{"formula": "Hf36Al4Si16O", "sg": "Cm", "case": "nonmagnetic calculation", "xc": "r²SCAN", "mass per unit volume [g cm⁻³]": 11.11, "cohesive energy E_c [eV per atom]": 6.40, "density of states at the Fermi energy [per eV per atom]": 0.423}
{"formula": "Ti2SnO6", "sg": "I41/amd", "xc": "r²SCAN+rVV10", "mass per unit volume [g cm⁻³]": 4.73, "decomposition energy (negative if stable) [meV per atom]": 66, "cohesive energy E_c [eV per atom]": 6.22}
{"formula": "SrCu2GeSe2S2", "sg": "P3121", "xc": "r²SCAN", "mass per unit volume [g cm⁻³]": 4.73, "decomposition energy (negative if stable) [meV per atom]": 14, "cohesive energy E_c [eV per atom]": 3.92}
{"formula": "lanthanum platinum boride La7Pt20B8", "sg": "I4/mmm", "xc": "r²SCAN", "mass per unit volume [g cm⁻³]": 14.09, "decomposition energy (negative if stable) [meV per atom]": 52, "cohesive energy E_c [eV per atom]": 6.36, "density of states at the Fermi energy [per eV per atom]": 0.30}